Simulation summary

Crystal	Space group	Case	Theory	Remark	ΔHf [eV per atom]	measured
tetragonal CdCsKSe2	P-4m2	-	r²SCAN	-	-0.80	-
Hg2AsI	R3m	-	PW91	-	-0.31	-
monoclinic Co3GeIrSi	Pm	-	GGA-PBE	-	-0.26	-
tetragonal Cu2PbSnTe4	I-4	-	PBE+D3	-	-0.14	-
orthorhombic GeHfO8Si2	Immm	-	GGA-PBEsol	-	-2.60	-
monoclinic NiSi4Zr3	Pm	-	GGA-PBEsol	-	-0.73	-
hexagonal Mn6PdRu	P-6m2	-	GGA-PBEsol	-	-0.01	-
orthorhombic AgAuS	Fddd	-	GGA-PBEsol	-	-0.01	-
monoclinic CN4Ta2Ti3	Cm	-	PBE+rVV10L	doubtful: it includes the strain energy of another functional's geometry	-1.13	-
ZrSiO4	F-43m	-	AM05	-	-2.92	ZrSiO4 (zircon, I41/amd): formation enthalpy -3.5125 eV/atom (298 K)
cubic GeTi	F-43m	-	r²SCAN	-	0.34	-
6H-SiC	P63mc	started as P63mc (form 2)	optB88-vdW	doubtful: it includes the strain energy of another functional's geometry	-0.31	formation enthalpy -65.2 kJ/mol (6H, 298 K)
monoclinic S7TaTeW3	Cm	-	SevenNet-l3i5 (machine-learned potential)	doubtful: it includes the strain energy of another functional's geometry	-0.75	-
rhombohedral Mg2Ni9Pr	R-3m	-	GGA-PBE	-	-0.24	-
monoclinic LuO7ScSi2	C2/c	C2 order with 33% unlike pairs	WC	doubtful: it includes the strain energy of another functional's geometry	-3.20	-
trigonal Al3AsSb2	P3m1	-	GGA-PBE	-	-0.23	-
trigonal ordered HgS0.5Se0.5	P3m1	-	LDA	-	-0.21	-
hexagonal AgAl2SbSn2	P-6m2	-	r²SCAN	doubtful: it includes the strain energy of another functional's geometry	0.30	-
trigonal LiOPS	P3m1	-	r²SCAN	doubtful: it includes the strain energy of another functional's geometry	-0.68	-
tetragonal LaNbO4	P-4m2	-	GGA-PBE	-	-2.79	-
monoclinic As2In3Sb	Cm	Cm order with 50% unlike pairs	r²SCAN	-	-0.32	-
rhombohedral Co3PdSi4	R3	-	GGA-PBE	-	-0.49	-
PbGeSi4	Imm2	-	GGA-PBE	doubtful: it includes the strain energy of another functional's geometry	0.23	-
rock-salt TaC	Fm-3m	-	AM05	-	-0.65	formation enthalpy -146.5 kJ/mol (298 K)
orthorhombic HgMgTe3Zn	C222_1	-	GGA-PBEsol	-	-0.44	-
shandite-type Co3S2Sn2	-	spins ferromagnetic	GGA-PBE	doubtful: it includes the strain energy of another functional's geometry	-0.33	-
tetragonal IrO4W	P-42_1m	-	GGA-PBEsol	-	-1.39	-
cubic ordered Sr0.5Ba0.5HfO3	Fm-3m	-	SevenNet-l3i5 (machine-learned potential)	-	-3.37	-
Li2SrTaNbO7	Cmmm	-	GGA-PBE	doubtful: it includes the strain energy of another functional's geometry	-2.74	-
tetragonal CuGaO2	P4mm	-	PBE+D3(BJ)	-	-0.74	-
NiFe3O6	R3	-	GGA-PBEsol	doubtful	-1.23	-
orthorhombic BGa2Pt3Ti3	Amm2	-	GGA-PBE	doubtful: it includes the strain energy of another functional's geometry	-0.56	-